HSE06-D3(BJ)//r²SCAN+rVV10 gives the reaction HfCl4 → HfCl3* + Cl* at a full inhibitor layer of trimethoxy(phenyl)silane (bound by SiPh(OMe)3 + H* → SiC8H11O2* + CH4O; 2.5 per nm²) on amorphous HfO2 with 6.7 OH/nm² (1.19 nm² of surface per supercell) (remark: not checked against measurements; an unconfirmed saddle; one patch of a glass that a learned potential made) an apparent barrier (transition state vs. separated reactants) of 0.94 eV, an activation energy E_a referenced to the adsorbed state of 1.99 eV and a ΔE_TS, inhibited minus uninhibited surface, each at its best site of 3.31 eV.
rev-vdW-DF2//r²SCAN+rVV10 gives the reaction [C5H7O2]* + RuCpEt(CO)2 → [C5H7O2]Ru(C5H5)Et(CO)* + CO (RuCpEt(CO)2 = dicarbonyl(cyclopentadienyl)(ethyl)ruthenium) at a full inhibitor layer of acetylacetone (enol) (bound by Hacac + NH2* → C5H7O2* + NH3; 3.4 per nm²) on amorphous Si3N4 with 4.3 NH2 and 4.3 NH per 100 Å² of surface (1.16 nm² of surface per supercell) (remark: not checked against measurements; an unconfirmed saddle; its edge-sharing tetrahedra may be unusually reactive; one patch of a glass that a learned potential made; the slab has a lower form) an apparent barrier (transition state vs. separated reactants) of 1.59 eV and an activation energy E_a referenced to the adsorbed state of 2.17 eV.